Calculated properties

Zr2Ti2N3 (C2/m), (31-1) surface | DFT-r2SCAN | γ_surf 1.63 J m⁻²